Relaxed structures from a DFT study of these cases:
- an O vacancy with added N near the interface of amorphous SiO2 on β-Ga2O3(-201)
- an O vacancy near the interface of amorphous SiO2 on β-Ga2O3(-201)

They can include metastable forms and reference structures, such as a clean host or a free molecule. Learned potentials proposed many of the starting structures, and made any amorphous part.

A periodic cell (Ga60NO155Si33, charge +2, net moment 1 μB), relaxed in r2SCAN:
249
Lattice="10.5862 0 0 0.3246 10.5813 0 0 0 27.0751" pbc="T T T"
Ga 7.99 0.548 0.325
Ga 4.082 6.793 0.287
Ga 10.258 2.869 0.602
Ga 1.745 4.737 0.676
O 9.759 1.095 0.832
O 3.491 5.136 0.879
O 5.79 7.127 0.921
O 8.033 9.357 0.862
O 8.981 6.546 1.049
O 2.041 0.331 1.221
O 1.386 3.034 1.195
O 10.767 8.877 1.239
Ga 6.362 8.797 1.269
O 6.923 1.598 1.355
O 4.071 2.346 1.448
O 6.276 4.461 1.44
O 3.009 7.966 1.354
O 9.061 3.845 1.542
O 5.105 10.061 1.473
O 0.813 5.946 1.678
Ga 7.438 3.196 2.22
Ga 4.537 4.05 2.167
Ga 9.027 8.401 2.215
Ga 0.132 0.053 2.252
Ga 5.293 1.16 2.251
Ga 6.556 6.074 2.344
Ga 2.451 2.057 2.419
Ga 1.456 7.518 2.405
Ga 3.496 9.572 2.381
Ga 9.676 5.43 2.523
O 7.185 7.967 2.956
O 9.506 10.004 3.227
O 0.765 1.47 3.342
O 1.691 9.273 3.312
O 3.467 0.702 3.445
O 5.77 2.821 3.353
O 7.939 5.29 3.447
O 5.08 5.6 3.448
O 10.031 7.251 3.401
O 3.011 3.613 3.474
O 6.319 0.085 3.614
O 8.487 2.254 3.637
O 10.688 4.347 3.738
O 4.507 8.503 3.655
O 2.296 6.493 3.771
Ga 8.013 0.554 4.104
Ga 10.191 2.645 4.174
Ga 1.82 4.775 4.206
Ga 4.019 6.84 4.232
Ga 6.172 9.012 4.211
Ga 5.573 3.013 5.102
Ga 1.504 9.375 5.191
Ga 3.348 0.912 5.277
Ga 7.726 5.183 5.278
Ga 9.908 7.266 5.254
O 0.992 7.728 5.846
O 3.172 9.809 5.832
O 5.033 1.405 5.872
O 7.204 3.511 5.867
O 9.412 5.607 5.894
O 7.87 0.633 5.993
O 6.539 6.367 6.034
O 8.697 8.439 5.986
O 5.986 9.116 6.049
O 0.339 10.557 6.006
O 2.186 2.103 6.079
O 10.035 2.769 6.064
O 1.655 4.88 6.087
O 3.811 6.965 6.091
O 4.557 4.045 6.321
Ga 6.085 0.25 7.027
Ga 8.299 2.379 7.016
Ga 9.362 9.972 7.009
Ga 0.631 1.491 7.069
Ga 2.718 3.635 7.147
Ga 10.41 4.517 7.116
Ga 5.009 5.842 7.133
Ga 2.024 6.638 7.07
Ga 7.191 7.86 7.082
Ga 4.177 8.787 7.095
Ga 5.438 3.102 7.892
O 6.706 1.826 8.016
O 9.438 1.167 8.088
O 3.212 5.393 8.12
O 0.487 6.032 8.139
O 5.399 7.55 8.084
O 2.641 8.166 8.105
O 7.585 9.606 8.052
O 4.824 10.335 8.08
O 1.003 3.288 8.159
O 8.863 3.899 8.176
O 1.647 0.455 8.315
O 8.188 6.749 8.331
O 10.356 8.895 8.256
O 3.778 2.616 8.417
O 6.007 4.749 8.408
Ga 9.882 7.225 8.843
Ga 1.455 9.36 8.842
Ga 3.337 0.905 8.945
Ga 7.709 5.08 8.991
Ga 9.234 1.351 9.947
Ga 5.212 7.675 9.929
Ga 7.418 9.718 9.909
Ga 0.859 3.397 10.03
Ga 3.018 5.512 9.963
O 6.93 8.025 10.435
O 9.099 10.235 10.393
O 4.734 5.962 10.458
O 0.303 1.767 10.61
O 2.545 3.852 10.602
O 3.036 1.115 10.749
O 9.76 7.299 10.712
O 4.11 8.9 10.657
O 1.252 9.427 10.686
O 5.96 0.27 10.772
O 1.941 6.744 10.796
O 7.544 5.195 10.875
O 10.269 4.559 10.95
O 8.079 2.375 11.068
Ga 10.15 9.174 11.593
Ga 7.946 7.024 11.681
Ga 2.608 8.366 11.735
Ga 0.387 6.185 11.751
Ga 1.404 0.661 11.859
Ga 6.543 1.606 11.944
Ga 8.754 3.984 11.94
Ga 5.558 5.17 11.902
Ga 4.584 10.439 11.86
Ga 3.384 2.795 12.02
O 4.761 1.637 12.519
O 8.566 8.698 12.451
O 10.349 0.099 12.683
O 2.899 10.003 12.669
O 6.265 3.52 12.763
O 4.011 4.479 12.754
O 6.321 6.555 12.773
O 0.702 7.912 12.851
O 1.883 2.251 12.973
O 1.322 5.141 13.026
O 3.613 7.299 12.991
O 8.997 6.11 13.065
O 5.632 9.453 13.191
O 7.491 0.762 13.433
O 9.732 2.945 13.366
N 7.375 3.927 13.397
Ga 9.269 1.202 13.57
Ga 2.962 5.75 13.62
Ga 7.41 9.518 13.568
Ga 0.833 3.521 13.787
Ga 5.275 7.745 13.779
Si 8.491 6.759 14.53
Si 0.626 7.987 14.485
O 7.378 7.956 14.618
O 1.664 6.852 15.026
O 1.029 9.468 14.984
O 9.819 7.49 15.134
Si 7.181 4.086 15.189
O 7.991 5.464 15.434
O 9.416 0.603 15.541
O 0.772 4.198 15.49
O 4.768 7.333 15.455
O 5.622 4.166 15.626
O 7.771 2.668 15.712
O 3.165 5.201 15.677
Si 1.522 5.517 15.992
Si 0.657 10.534 16.127
O 1.294 1.235 16.313
O 3.373 2.845 16.44
Si 8.22 1.334 16.507
Si 4.236 4.203 16.472
Si 4.859 8.121 16.823
O 7.003 0.361 16.902
O 3.929 9.474 16.894
O 6.404 8.541 17.151
Si 2.244 2.106 17.341
O 0.959 6.008 17.386
O 0.523 9.695 17.471
O 9.069 1.719 17.799
O 4.467 4.668 17.999
Si 6.818 9.822 18.03
O 4.286 7.237 18.069
O 8.188 4.157 18.2
O 3.12 1.167 18.29
O 1.387 3.069 18.324
Si 3.868 10.209 18.355
O 6.516 6.141 18.798
Si 0.22 6.341 18.8
O 9.185 6.456 18.753
O 5.44 10.202 18.847
Si 8.571 2.764 18.936
Si 4.905 5.99 18.879
Si 1.024 9.311 18.982
O 8.06 9.53 19.023
Si 7.942 5.484 19.123
O 2.611 9.558 19.174
O 0.787 7.752 19.281
O 7.184 2.212 19.566
Si 0.746 3.531 19.762
O 0.647 5.145 19.783
O 9.838 2.909 19.913
O 10.57 10.176 19.885
Si 9.028 9.811 20.306
O 4.353 5.974 20.391
O 7.911 4.975 20.651
O 1.584 3.089 21.043
Si 6.955 1.589 21.062
O 8.054 0.424 21.153
O 5.452 1.025 21.223
O 9.161 8.542 21.3
O 3.323 10.376 21.744
Si 7.321 4.373 22.046
Si 4.428 5.642 21.999
O 7.361 2.755 22.095
Si 4.184 0.854 22.216
O 5.762 4.753 22.202
Si 2.384 3.38 22.421
O 3.072 4.842 22.402
O 3.577 2.316 22.453
O 0.935 8.825 22.536
Si 9.879 8.658 22.761
Si 2.198 9.826 22.843
O 4.559 6.934 22.968
O 8.296 4.949 23.181
O 1.211 0.61 23.374
O 9.307 10.008 23.467
O 4.755 0.368 23.645
O 9.385 7.353 23.582
O 1.395 3.159 23.717
O 3.119 9.212 24.016
Si 8.305 6.254 24.134
O 6.78 6.72 24.25
Si 0.872 1.78 24.406
Si 5.244 7.167 24.454
O 9.873 1.63 24.717
Si 4.44 9.905 24.684
Si 8.986 0.242 24.857
O 5.475 8.716 24.931
O 7.649 0.684 25.618
O 8.73 5.816 25.613
O 4.303 6.517 25.585
O 1.562 1.52 25.875
O 9.927 9.704 25.89
O 3.714 0.063 26.072
O 0.271 7.225 26.301
O 1.811 9.418 26.301
Si 2.219 0.24 26.651
O 10.718 4.614 26.687
Si 0.39 8.787 26.66
Si 9.813 6.043 26.759

A periodic cell (Ga60NO155Si33, charge +3), relaxed in r2SCAN:
249
Lattice="10.5862 0 0 0.3246 10.5813 0 0 0 27.0751" pbc="T T T"
Ga 8.03 0.562 0.302
Ga 4.109 6.806 0.323
Ga 10.319 2.874 0.55
Ga 1.79 4.754 0.649
O 9.791 1.113 0.823
O 3.524 5.156 0.927
O 5.828 7.147 0.922
O 8.075 9.376 0.857
O 9.018 6.555 1.032
O 2.057 0.361 1.21
O 1.425 3.065 1.204
Ga 6.4 8.819 1.221
O 10.797 8.889 1.227
O 6.974 1.615 1.341
O 4.113 2.366 1.427
O 6.327 4.483 1.416
O 3.041 7.994 1.352
O 5.145 10.085 1.435
O 9.123 3.852 1.505
O 0.861 5.966 1.653
Ga 4.593 4.064 2.15
Ga 0.176 0.079 2.229
Ga 5.339 1.182 2.211
Ga 7.496 3.219 2.175
Ga 9.067 8.425 2.2
Ga 6.615 6.094 2.32
Ga 3.537 9.6 2.345
Ga 2.497 2.08 2.403
Ga 1.479 7.545 2.383
Ga 9.733 5.439 2.479
O 7.236 7.989 2.945
O 9.557 10.029 3.221
O 0.818 1.483 3.338
O 5.823 2.844 3.321
O 1.743 9.3 3.295
O 3.521 0.722 3.42
O 8.003 5.31 3.411
O 5.143 5.619 3.44
O 10.097 7.279 3.367
O 3.073 3.615 3.484
O 6.358 0.122 3.603
O 8.53 2.296 3.62
O 4.547 8.543 3.638
O 0.149 4.377 3.721
O 2.336 6.523 3.755
Ga 8.058 0.592 4.059
Ga 10.244 2.669 4.137
Ga 1.874 4.796 4.159
Ga 4.067 6.869 4.181
Ga 6.219 9.04 4.172
Ga 5.641 3.055 5.061
Ga 3.437 0.947 5.242
Ga 7.801 5.212 5.232
Ga 9.986 7.299 5.206
Ga 1.603 9.407 5.159
O 1.054 7.778 5.836
O 3.254 9.859 5.84
O 5.11 1.453 5.864
O 7.264 3.553 5.851
O 9.477 5.654 5.863
O 8.794 8.489 5.949
O 0.149 0.004 6.028
O 7.964 0.678 5.967
O 10.121 2.787 6.032
O 6.617 6.418 5.971
O 3.873 7.011 6.049
O 6.061 9.167 6.025
O 2.288 2.124 6.082
O 1.712 4.905 6.053
O 4.624 4.082 6.282
Ga 9.469 10.008 6.949
Ga 6.176 0.303 6.984
Ga 8.392 2.417 6.975
Ga 10.498 4.549 7.046
Ga 5.088 5.886 7.049
Ga 2.099 6.68 7.014
Ga 7.273 7.904 7.004
Ga 0.752 1.525 7.061
Ga 2.81 3.673 7.099
Ga 4.258 8.841 7.083
Ga 5.539 3.159 7.854
O 6.798 1.867 8
O 5.466 7.585 8.038
O 7.684 9.654 7.999
O 9.566 1.187 8.059
O 1.08 3.31 8.122
O 8.952 3.941 8.104
O 3.281 5.435 8.051
O 0.567 6.067 8.111
O 2.714 8.205 8.088
O 4.939 10.379 8.109
O 6.084 4.822 8.336
O 8.265 6.823 8.262
O 10.427 8.977 8.279
O 1.796 0.527 8.415
O 3.877 2.692 8.42
Ga 9.96 7.277 8.777
Ga 1.552 9.41 8.831
Ga 7.798 5.136 8.883
Ga 3.505 0.993 8.991
Ga 7.485 9.697 9.813
Ga 9.441 1.31 9.889
Ga 3.053 5.565 9.862
Ga 5.263 7.639 9.869
Ga 0.886 3.427 9.966
O 4.751 5.958 10.436
O 6.965 8.052 10.374
O 2.561 3.927 10.539
O 9.085 10.303 10.481
O 0.497 1.746 10.597
O 4.115 8.862 10.586
O 7.638 5.272 10.737
O 1.97 6.773 10.72
O 9.788 7.327 10.664
O 1.264 9.455 10.691
O 5.983 0.179 10.792
O 3.489 1.276 10.914
O 8.267 2.401 10.886
O 10.272 4.537 10.862
Ga 0.406 6.164 11.574
Ga 7.958 7.018 11.599
Ga 10.185 9.196 11.631
Ga 6.924 1.438 11.689
Ga 2.572 8.384 11.686
Ga 4.651 10.26 11.74
Ga 8.658 4.051 11.841
Ga 3.43 2.981 11.923
Ga 1.436 0.747 11.983
O 5.603 2.711 11.997
Ga 5.488 5.281 11.983
O 8.619 8.632 12.468
N 6.464 3.741 12.639
O 6.26 6.755 12.646
O 2.958 10.055 12.6
O 10.378 0.168 12.737
O 3.927 4.587 12.834
O 0.703 7.875 12.827
O 1.954 2.352 12.939
O 1.231 5.176 12.926
O 8.782 5.893 12.991
O 3.574 7.386 12.956
O 5.638 9.538 13.226
O 7.538 0.708 13.334
O 9.594 3.019 13.317
Ga 2.816 5.876 13.561
Ga 7.446 9.45 13.566
Ga 9.266 1.241 13.672
Ga 0.751 3.573 13.702
Ga 5.235 7.801 13.801
O 6.112 3.657 13.983
Si 8.361 6.575 14.48
Si 0.56 7.835 14.464
O 7.356 7.883 14.609
O 1.68 6.728 14.996
O 9.772 7.203 15.016
O 0.873 9.32 15.011
O 7.787 5.297 15.331
Si 6.88 3.954 15.406
O 0.805 4.14 15.422
O 4.683 7.278 15.418
O 9.329 0.536 15.558
O 7.695 2.573 15.726
O 3.1 5.18 16.139
Si 1.487 5.431 16.081
Si 0.566 10.423 16.151
O 1.213 1.122 16.286
O 5.592 4.115 16.349
Si 8.12 1.254 16.555
O 3.303 2.728 16.598
Si 4.762 7.993 16.841
O 6.914 0.254 16.914
Si 4.077 4.108 16.903
O 3.812 9.334 16.929
O 6.304 8.433 17.166
O 0.672 5.999 17.312
Si 2.113 1.97 17.391
O 0.448 9.609 17.503
O 8.982 1.629 17.838
O 4.195 7.07 18.049
Si 6.713 9.718 18.051
O 8.157 4.09 18.233
O 1.236 2.958 18.323
O 2.912 0.991 18.361
Si 3.745 10.058 18.4
O 4.162 4.506 18.468
Si 10.614 6.281 18.784
O 8.998 6.434 18.782
O 6.359 5.983 18.863
O 5.327 10.095 18.855
Si 8.504 2.691 18.975
Si 4.751 5.925 19.044
Si 0.919 9.209 19.028
O 7.955 9.45 19.046
Si 7.816 5.396 19.165
O 2.518 9.365 19.228
O 0.632 7.66 19.302
O 7.099 2.169 19.58
O 0.488 5.064 19.718
Si 0.645 3.459 19.774
O 10.47 10.111 19.898
O 9.759 2.797 19.974
Si 8.925 9.75 20.328
O 4.259 6.164 20.547
O 7.843 4.888 20.69
O 1.549 3.101 21.034
Si 6.853 1.546 21.072
O 7.941 0.367 21.164
O 5.339 1.006 21.176
O 9.082 8.486 21.321
O 3.231 10.365 21.739
O 7.237 2.701 22.127
Si 7.224 4.321 22.086
Si 4.355 5.671 22.101
Si 4.103 0.83 22.205
O 5.677 4.748 22.226
Si 2.326 3.373 22.433
O 3.503 2.288 22.492
O 3.009 4.836 22.464
O 0.88 8.797 22.541
Si 9.827 8.608 22.766
Si 2.14 9.798 22.857
O 4.521 6.939 23.081
O 8.193 4.904 23.223
O 1.161 0.57 23.429
O 9.244 9.956 23.467
O 4.737 0.3 23.593
O 9.365 7.293 23.586
O 1.308 3.146 23.703
O 3.085 9.188 24.015
Si 8.271 6.22 24.155
O 6.776 6.763 24.321
Si 0.791 1.778 24.401
Si 5.233 7.17 24.539
O 9.788 1.626 24.676
Si 4.396 9.905 24.68
Si 8.934 0.222 24.833
O 5.403 8.72 25.049
O 7.603 0.648 25.614
O 8.737 5.769 25.62
O 4.307 6.466 25.645
O 1.446 1.559 25.903
O 9.928 9.727 25.885
O 3.661 0.163 26.011
O 0.271 7.244 26.27
O 1.813 9.443 26.298
Si 2.182 0.287 26.631
Si 0.393 8.802 26.64
O 0.187 4.629 26.66
Si 9.839 6.044 26.733

A periodic cell (Ga60NO155Si33, charge +3), relaxed in r2SCAN:
249
Lattice="10.5862 0 0 0.3246 10.5813 0 0 0 27.0751" pbc="T T T"
Ga 8.002 0.555 0.316
Ga 4.077 6.806 0.356
Ga 10.286 2.864 0.577
Ga 1.765 4.738 0.669
O 9.773 1.095 0.813
O 8.047 9.362 0.844
O 3.503 5.14 0.917
O 5.804 7.137 0.93
O 8.99 6.531 1.009
O 2.035 0.34 1.222
O 1.402 3.041 1.199
O 10.765 8.879 1.22
O 6.939 1.604 1.343
Ga 6.376 8.809 1.256
O 4.082 2.351 1.439
O 6.296 4.468 1.425
O 3.005 7.986 1.371
O 9.085 3.841 1.514
O 5.114 10.069 1.454
O 0.831 5.957 1.656
Ga 0.151 0.064 2.237
Ga 5.307 1.166 2.229
Ga 7.46 3.204 2.193
Ga 4.561 4.05 2.164
Ga 9.041 8.42 2.202
Ga 6.582 6.079 2.331
Ga 2.467 2.067 2.418
Ga 1.447 7.528 2.406
Ga 3.508 9.585 2.377
Ga 9.698 5.431 2.483
O 7.213 7.979 2.947
O 9.523 10.02 3.212
O 0.783 1.476 3.337
O 5.792 2.829 3.333
O 1.701 9.286 3.305
O 3.486 0.706 3.432
O 7.972 5.302 3.422
O 5.107 5.606 3.443
O 10.062 7.266 3.37
O 3.037 3.61 3.483
O 6.334 0.099 3.6
O 8.503 2.275 3.621
O 4.527 8.516 3.646
O 10.706 4.361 3.718
O 2.31 6.504 3.764
Ga 8.028 0.574 4.077
Ga 10.21 2.658 4.151
Ga 1.839 4.781 4.181
Ga 4.039 6.85 4.207
Ga 6.196 9.022 4.191
Ga 5.606 3.031 5.077
Ga 7.765 5.194 5.249
Ga 9.943 7.278 5.22
Ga 1.544 9.39 5.176
Ga 3.391 0.921 5.26
O 1.016 7.75 5.84
O 3.206 9.825 5.832
O 5.07 1.425 5.86
O 7.234 3.53 5.851
O 9.447 5.625 5.871
O 7.909 0.656 5.972
O 10.076 2.776 6.045
O 6.576 6.388 5.995
O 8.742 8.463 5.951
O 6.023 9.136 6.032
O 0.392 10.57 6.009
O 2.232 2.108 6.07
O 1.678 4.889 6.069
O 3.841 6.986 6.071
O 4.593 4.061 6.296
Ga 6.126 0.275 7.002
Ga 8.339 2.398 6.991
Ga 2.059 6.656 7.039
Ga 7.23 7.881 7.031
Ga 9.404 9.988 6.968
Ga 0.68 1.508 7.051
Ga 2.766 3.646 7.107
Ga 10.454 4.531 7.084
Ga 5.054 5.862 7.089
Ga 4.217 8.803 7.085
Ga 5.486 3.128 7.868
O 6.748 1.844 8.003
O 7.639 9.628 8.017
O 9.482 1.176 8.074
O 1.051 3.296 8.139
O 8.906 3.917 8.132
O 3.254 5.405 8.07
O 0.529 6.048 8.128
O 5.437 7.564 8.065
O 2.674 8.182 8.094
O 4.872 10.354 8.068
O 1.694 0.489 8.338
O 8.233 6.786 8.27
O 10.381 8.937 8.266
O 3.824 2.648 8.408
O 6.05 4.78 8.373
Ga 9.916 7.251 8.8
Ga 1.494 9.383 8.817
Ga 3.4 0.934 8.929
Ga 7.761 5.117 8.925
Ga 9.302 1.33 9.915
Ga 3.076 5.511 9.889
Ga 5.273 7.667 9.913
Ga 7.486 9.684 9.854
Ga 0.91 3.386 9.997
O 4.766 5.958 10.446
O 6.999 8.016 10.395
O 9.119 10.249 10.458
O 0.358 1.759 10.611
O 2.588 3.88 10.598
O 4.177 8.916 10.627
O 5.994 0.194 10.747
O 2.014 6.747 10.742
O 9.799 7.309 10.691
O 1.288 9.441 10.681
O 3.156 1.148 10.764
O 7.662 5.266 10.787
O 10.283 4.526 10.874
O 8.11 2.365 11.013
Ga 0.437 6.159 11.57
Ga 10.197 9.167 11.628
Ga 7.961 7.012 11.682
Ga 2.651 8.421 11.658
Ga 4.663 10.453 11.817
Ga 1.463 0.692 11.861
Ga 6.694 1.473 11.856
Ga 8.727 4.014 11.885
Ga 5.552 5.211 11.931
Ga 3.462 2.835 11.985
O 4.998 1.867 12.43
O 8.636 8.629 12.499
O 2.98 10.046 12.643
O 10.422 0.107 12.721
O 6.27 6.703 12.675
N 6.849 3.994 12.844
O 4.034 4.506 12.848
O 0.736 7.854 12.827
O 1.933 2.283 12.929
O 1.243 5.133 12.916
O 3.591 7.365 12.921
O 8.807 5.918 13.121
O 5.681 9.508 13.236
O 7.553 0.697 13.417
O 9.653 2.994 13.361
Ga 2.862 5.815 13.399
Ga 9.302 1.213 13.562
Ga 7.468 9.431 13.618
Ga 0.814 3.52 13.712
Ga 5.219 7.795 13.748
O 6.545 3.839 13.987
Si 0.68 7.837 14.459
Si 8.48 6.618 14.601
O 7.437 7.873 14.687
O 1.793 6.695 14.951
O 1.036 9.318 15.012
O 9.897 7.269 15.092
O 0.963 4.111 15.429
O 4.72 7.312 15.4
O 9.447 0.546 15.562
O 8.012 5.384 15.633
O 7.798 2.609 15.898
Si 1.619 5.433 16.048
Si 0.703 10.451 16.104
O 3.214 5.195 16.238
O 1.341 1.161 16.258
Si 7.329 4.106 16.33
O 5.734 4.199 16.445
Si 8.239 1.191 16.552
O 3.471 2.737 16.685
Si 4.792 8.03 16.806
O 7.012 0.214 16.888
O 3.872 9.389 16.916
Si 4.197 4.143 16.978
O 6.338 8.423 17.177
O 0.763 6.009 17.262
Si 2.214 1.993 17.387
O 0.551 9.694 17.489
O 9.018 1.591 17.898
O 7.939 4.1 18.009
O 4.202 7.122 18.028
Si 6.774 9.711 18.032
O 1.302 2.981 18.302
O 2.935 0.999 18.406
Si 3.808 10.077 18.401
O 4.278 4.548 18.55
O 9.095 6.302 18.702
Si 10.732 6.297 18.725
O 5.398 10.131 18.838
Si 8.468 2.693 18.929
O 6.393 6.133 18.856
Si 0.992 9.255 18.999
O 8.02 9.443 19.03
Si 7.803 5.474 19.129
Si 4.765 6.025 19.056
O 0.614 7.718 19.243
O 2.593 9.345 19.223
O 7.066 2.248 19.561
Si 0.705 3.534 19.721
O 0.689 5.146 19.696
O 9.724 3.072 19.819
O 10.547 10.147 19.888
Si 8.999 9.785 20.295
O 7.821 4.799 20.562
O 4.28 6.288 20.551
O 1.462 3.084 21.042
O 8.037 0.46 21.068
Si 6.873 1.562 21.058
O 5.398 0.952 21.2
O 9.109 8.538 21.31
O 3.263 10.345 21.734
Si 7.221 4.341 22.033
O 7.246 2.725 22.108
O 5.681 4.78 22.137
Si 4.348 5.704 22.077
Si 4.116 0.83 22.193
O 3.527 2.312 22.352
Si 2.328 3.371 22.393
O 3.006 4.84 22.375
O 0.887 8.813 22.553
Si 9.83 8.66 22.773
Si 2.158 9.804 22.859
O 8.216 4.991 23.097
O 4.507 6.928 23.098
O 1.191 0.596 23.391
O 9.249 10.024 23.442
O 4.692 0.383 23.631
O 9.325 7.358 23.586
O 1.376 3.144 23.708
O 3.098 9.199 24.02
Si 8.266 6.242 24.135
O 6.75 6.701 24.338
Si 0.839 1.777 24.408
Si 5.225 7.18 24.551
O 9.836 1.639 24.687
Si 4.408 9.916 24.689
Si 8.957 0.247 24.842
O 5.459 8.745 24.966
O 7.628 0.683 25.615
O 8.764 5.733 25.564
O 4.272 6.539 25.662
O 1.508 1.53 25.887
O 9.928 9.706 25.85
O 3.682 0.101 26.059
O 0.253 7.229 26.262
O 1.802 9.424 26.299
Si 0.378 8.787 26.64
Si 2.192 0.253 26.652
O 0.168 4.609 26.667
Si 9.825 6.024 26.724
